Calculated properties

WMoS2Te2 (space group P-6m2), -0.5% uniaxial strain along [0001] | PET-OMAD-S+D3(BJ) (machine-learned potential) (remark: without LO-TO splitting) | highest-frequency Γ mode without LO–TO splitting 426 1/cm
Rb4PdPtC4 (space group C2/m), +3% shear strain between [010] and [100] | GGA-PBE (remark: doubtful) | hole effective mass mh* harmonically averaged over directions 0.516 m0